First-principles data

We ran HSE06 on r²SCAN+rVV10 geometries on an m-HfO2 (010) slab in vacuum (P21/c, 6 cation layers) (clean surface) (remark: not checked against measurements) and found that its specific surface energy (mean of both faces) is 1.43 J/m², its energy difference E − E_m (m: bulk monoclinic P21/c phase) is 392.3 meV per cation and its vacuum-level difference ΔE_vac between the two sides (absolute value) is 0.00 eV.

When an m-Hf0.5Zr0.5O2 (-111) slab in vacuum (P21/c, 2 cation layers) (Hf and Zr ordered on alternate planes, bare slab with its in-plane cell relaxed, areas taken before relaxation) is calculated with r²SCAN on r²SCAN+rVV10 geometries (remark: not checked against measurements), the specific surface energy (mean of both faces) is 1.10 J/m², the energy difference E − E_m (m: bulk monoclinic P21/c phase) is 757.4 meV per cation and the vacuum-level difference ΔE_vac between the two sides (absolute value) is 0.13 eV.

When a free-standing (010) film of 12 cation layers cut from polar orthorhombic (Pca21) ZrO2 (polar axis c, bare) is calculated with r²SCAN on r²SCAN+rVV10 geometries (remark: not checked against measurements), the specific surface energy (mean of both faces) is 1.86 J/m², the energy difference E − E_m (m: bulk monoclinic P21/c phase) is 309.6 meV per cation, the E(parent bulk) − E(monoclinic P21/c bulk) is 50.0 meV per cation and the vacuum-level difference ΔE_vac between the two sides (absolute value) is 0.00 eV.

When anatase TiO2 (101) (bulk I41/amd, free-standing slab, 6 cation layers) (2×1 in-plane supercell, unpassivated) is calculated with one-shot HSE06 on r²SCAN+rVV10 orbitals and geometries (remark: not checked against measurements), the specific surface energy (mean of both faces) is 0.59 J/m².